- Ca6La14BeSn7O42 in R3: HSE06 ρ 6.13 g/cc, energy above the convex hull of competing phases 58 meV per atom
- Sc2PdSn intermetallic in Fm-3m: PBEsol ρ 6.66 g/cc, energy above the convex hull of competing phases 77 meV per atom, DOS at the Fermi level 0.78 per eV per atom